r2SCAN run on Li₉Y in P4/nmm, no. 129 (remark: the magnetic order is undecided) finished: net magnetic moment = 0.06 μB/atom